Computed values

NbVP (niobium vanadium phosphide) (P31m), W dopant on a vanadium site, 1 out of 9 by LDA (remark: doubtful: it includes the strain energy of another functional's geometry) -> substitution energy 1.0 eV
chalcopyrite AgInS2 (I-42d), Cd substituting for In, 1 in 8 by HSE06 (remark: doubtful: it includes the strain energy of another functional's geometry) -> substitution energy 1.6 eV